Calculated properties

Task: estimate the BEEF-vdW result for TaOsRh2 (No. 123).
Answer: formation energy per atom -0.41 eV per atom

Q: What does r²SCAN give for Mo2RuNi (No. 139)?
A: The formation energy per atom is 0.01 eV per atom.